DFT results

Task: estimate the r²SCAN result for Bi substituting for Sn in a sheet of SnSe2 (25% Bi).
Answer: E_vac − EF 5.9 eV

Q: What does PW91 give for the (001) surface of B33 NiZr (Cmcm) (t_film = 4.1 Å)?
A: The E_vac − EF is 3.4 eV.

Task: estimate the GGA-PBE result for the (10-11) surface of ZrCo6Ge6 (P6/mmm) (11.5 Å film).
Answer: E_vac − EF 4.8 eV

Task: estimate the revPBE result for the (111) surface of fcc cobalt metal (t_film = 16.0 Å).
Answer: E_vac − EF 4.6 eV
When Co (fcc, Fm-3m) is measured, the work function is 5 eV.

Task: estimate the GGA-PBEsol result for the (100) surface of neodymium rhodium silicide (NdRh₂Si₂) (I4/mmm) (t_film = 6.0 Å).
Answer: E_vac − EF 4.1 eV

Task: estimate the LDA result for the (001) surface of manganese ditelluride (Pa3̄) (t_film = 12.8 Å).
Answer: E_vac − EF 4.9 eV

Q: What does GGA-PBE give for the (112̄0) surface of zirconium ruthenium nitride (ZrRuN₂) (R3̄m) (t_film = 5.0 Å)?
A: The E_vac − EF is 4.0 eV.

Task: estimate the GGA-PBEsol result for the (110) surface of B2 CoHf (Pm3̄m) (t_film = 11.0 Å) (remark: not the ground state).
Answer: E_vac − EF 4.0 eV